{"compound": "tetragonal HfSiS (001)/tetragonal sodium octafluoroprotactinate(V) (001) interface", "method": "r²SCAN+rVV10", "shortest distance across [Å]": 2.95, "interface dipole [eV]": 0.38}
{"compound": "tetragonal Si₃Ge (110) [diamond structure (100)]/tetragonal zinc tin phosphide (100) heterointerface, fit 2", "method": "HSE06 hybrid DFT", "remark": "not checked against measurements", "valence offset (film less substrate) [eV]": -0.05, "conduction offset (film less substrate) [eV]": -0.93}
{"compound": "tetragonal TaNi₂ (001)/tetragonal BaNb₇O₉ (001) interface", "method": "r²SCAN+rVV10", "work of separation [J/m²]": 1.63, "shortest distance across [Å]": 1.98, "contact potential [eV]": 2.18}
{"compound": "largely disordered Cu₃Zr gate on amorphous zirconia, with 7 interfacial O atoms per nm²", "method": "r2SCAN meta-GGA", "remark": "a learned potential made the glass; this method failed its lab check", "effective work function [eV]": 3.934}
{"compound": "largely disordered Zr₃Cu gate on amorphous zirconia, with 4.5 interfacial O atoms per nm²", "method": "r2SCAN meta-GGA", "remark": "a learned potential made the glass", "work function of the parted electrode [eV]": 3.803}
{"compound": "Hg0.0625Mg0.9375S/Zn0.25Mg0.75S on ZnSe(110)", "method": "HSE06+SOC", "electron barrier from the first layer into the second [eV]": 0.227, "hole barrier from the first layer into the second [eV]": -0.035, "calculated first layer's gap [eV]": 3.795, "calculated second layer's gap [eV]": 3.987}
{"compound": "orthorhombic copper monotelluride (001)/tetragonal copper zinc germanium sulfide (103) interface", "method": "r²SCAN+rVV10", "shortest distance across [Å]": 2.63, "interface dipole [eV]": -0.53}
{"compound": "rhombohedral alumina (0001)/cubic cadmium sulfide (111)A interface", "method": "r²SCAN+rVV10", "work of separation [J/m²]": 1.05, "shortest distance across [Å]": 2.33, "interface dipole [eV]": 0.47}